Simulation summary

an optimally tuned hybrid (PBE-based, with a spin-orbit correction) predicts that AgZn2InS4 (No. 121) has a calculated lowest direct band gap minus fundamental band gap from the optimally tuned hybrid of 0.00 eV.